[r²SCAN] (110) Fe5Pt4Pd surface (space group P4/mmm, No. 123), thickness t = 7.6 Å: total magnetic moment per atom = 1.81 Bohr magnetons per atom
[r²SCAN] Mg3MnN3 (space group P3, No. 143), Vac(Mn)^{×} center, periodic cell with 42 atoms (remark: doubtful: the moment doesn't fit the electron count, so bands are partly filled on this k-mesh): calculated largest gap near E_F = 0.890 eV, calculated HOMO-LUMO energy gap ΔE_HL = 0.000 eV
[r²SCAN] Rb9BaCu2Sb4 (space group Cm, No. 8), dopants close together (remark: doubtful: the moment doesn't fit the electron count, so bands are partly filled on this k-mesh): total spin moment per cell = 1.482 μB, maximum local spin moment = 0.086 μB
[mBEEF] (11-20) Hf2C surface (space group R-3m, No. 166), thickness t = 4.9 Å (remark: doubtful: it includes the strain energy of another functional's geometry): surface energy = 2.68 J m⁻²
[GGA-PBEsol] Nb6Mn5Ru (space group Immm, No. 71), Vac(Mn)^{×} center (site 1 of 3), 24-atom host supercell, chemical potentials taken from the elemental phases: defect formation energy = 1.53 eV
[HSE] (010) YNbN2 surface (space group Pnma, No. 62), thickness t = 4.9 Å: workfunction = 3.39 eV
[r2SCAN+D3(BJ)] Pd4Zn2SnGe (space group P4/mmm, No. 123), Vac(Zn)^{×} center (8-fold site), 32-atom host supercell, chemical potentials taken from the elemental phases (remark: doubtful: it includes the strain energy of another functional's geometry): defect formation energy = 0.85 eV
[r²SCAN] Ba2Ga3Al4Ge (space group P-4m2, No. 115), Vac(Ga)^{×} center (4-fold site), 40-atom host supercell, chemical potentials taken from the elemental phases: defect formation energy = 1.14 eV